crystal; space group; system; functional; remark; result; experiment
ordered GaP0.5As0.5; No. 156; at the lattice parameters of Al2PAs; PBE; -; "mean NN distance 2.410 Å; mean bond length between the Ga site and its 4 nearest neighbours 2.433 Å"; -
ReTe2; P-3m1; -; LDA; -; "D(E_F) 0.831 states/eV per atom; mean Fermi velocity ⟨v_F⟩ 2.974 10⁵ m/s; degree of spin polarisation around E_F 33.92 %; maximum atom-resolved spin moment 0.784 Bohr magnetons; energy per atom referenced to the R3m structure 122.0 meV atom⁻¹"; -
titanium diselenide; -; 2D slab; PBEsol; -; "lattice constant a 3.460 Å; mean NN distance 2.532 Å; out-of-plane distance between the outermost atoms 3.112 Å; minimum distance from Se to its nearest neighbors 2.532 Å; distance from selenium to the furthest atom in its first coordination sphere 2.532 Å"; -
wurtzite ZnO; P63mc; +1% uniaxial strain along [1-100]; LDA; -; "lattice constant a 3.207 Å; cell parameter along the c axis 5.138 Å; D_calc 5.949 g/cc; mean NN distance 1.945 Å; minimum distance from O to its nearest neighbors 1.945 Å; distance from oxygen to the furthest atom in its first coordination sphere 1.952 Å"; "unstrained ZnO (wurtzite, P63mc): a = 3.25 Å (bulk); unstrained ZnO (zincite, P63mc): density = 5.68 g/cm³ (from specific gravity)"
W2IrAg; No. 25; pressure: 12 GPa; PBEsol; -; "electronic density of states near the Fermi level (within about 0.2 eV) 0.642 states/eV per atom; mean Fermi velocity ⟨v_F⟩ 3.986 10⁵ m/s"; -
Cs2LiLuCl6; No. 166; -; r2SCAN; -; reciprocal of the direction-averaged inverse hole effective mass 1.861 m_e; -
AuAg9InSn; No. 99; uniaxial [001] strain of +2%, laterally clamped; r2SCAN; -; calculated VBM–CBM gap 0.00 eV; -
anatase HfO2; I41/amd; -; r2SCAN; -; calculated VBM–CBM gap 4.98 eV; HfO2 (monoclinic, P21/c): band gap = 5.7 eV
ordered Ta0.4Nb0.6C; No. 71; uniaxial [100] strain of +0.75%; r2SCAN; -; "electronic density of states near the Fermi level (within about 0.2 eV) 0.333 states/eV per atom; E_strain 0.993 meV atom⁻¹; uniaxial stress σ (positive in tension) 3.909 GPa"; -
Nb2MnCoSb2; R3m; -; SevenNet-0 (machine-learned potential); -; "G_VRH 32.82 GPa; VRH-averaged elastic modulus E 91.84 GPa; single-crystal elastic constant C11 200.6 GPa; single-crystal elastic constant C12 129.7 GPa; single-crystal elastic constant C13 135.5 GPa; single-crystal elastic constant C33 169.0 GPa"; -
In2AlP2As; P3m1; +3% biaxial strain in the (0001) plane, other dimensions held; LDA; -; effective mass of electrons 0.03 m_e; -
ordered RbIn0.5Ga0.5Se2; No. 121; -; LDA; -; ΔH_f -0.93 eV/atom; -
SrCd2As2; No. 164; -; SevenNet-l3i5 (machine-learned potential); -; mean atomic volume 26.6 Å³ per atom; -
In2Ga2Al3P7; No. 119; uniaxial [001] strain of -2%; PBEsol; -; average strain perpendicular to the loading direction 0.695 %; -
HfZr2C3; I4/mmm; -; PBEsol; -; electronic density of states near the Fermi level (within about 0.2 eV) 0.146 states/eV per atom; -
Cs3BiSbCl9; No. 156; -; PBE; -; "D_calc 3.408 g/cc; mean NN distance 2.893 Å; lattice constant a 7.850 Å; cell parameter along the c axis 9.573 Å; avg. 1NN shell distance (Cl site) 2.712 Å"; -
molybdenum disulfide; -; 2D slab; HSE06; -; calculated VBM–CBM gap 2.31 eV; -
InAl3P2As2; Pmm2; at 1 GPa; PBE; -; mean atomic volume 23.1 Å³ per atom; -
CsScCl3; No. 194; -; PBE; -; ΔH_f -2.01 eV/atom; -
magnesium oxide; -; uniaxial [111] strain of +3%; LDA; -; effective mass of electrons 0.36 m_e; -
Eu2Au5C4; No. 69; -; PBE+U; -; "lattice constant a 5.927 Å; lattice parameter b 10.67 Å; cell parameter along the c axis 11.75 Å"; -
NiV2; No. 225; -; PBEsol; without LO-TO splitting; highest Γ-point phonon frequency 235 cm⁻¹; -
GaBSb2; No. 12; -; SevenNet-0 (machine-learned potential); -; mean atomic volume 20.5 Å³ per atom; -
CdZnGa4O8; F-43m; -; MS2; doubtful; reciprocal of the direction-averaged inverse hole effective mass 2.148 m_e; -